First-principles data

When hcp nickel(10-10) (No. 194) (film 8.6 angstroms in thickness) is calculated with PBE, the surface energy is 1.93 J/m². When Ni (Fm-3m) is measured, the mean surface energy is 2.28 J/m² (solid-vapor surface).

When the (001) surface of alpha-MgH2 (P42/mnm) (9.0 Å film) is calculated with r²SCAN+D4 (remark: doubtful: it includes the strain energy of another functional's geometry), the surface energy is 0.83 J/m².

We ran RPBE on rutile-type zirconium oxide(001) (No. 136) (film 9.7 angstroms in thickness) (remark: doubtful: it includes the strain energy of another functional's geometry) and found that its surface energy is 1.29 J/m². Experimentally, ZrO2 (monoclinic, P21/c) has a mean surface energy of 1.9 J/m² (surface enthalpy, derived from calorimetric data).

When KSbS2(001) (No. 15) (film 5.9 angstroms in thickness) is calculated with PBE, the surface energy is 0.12 J/m².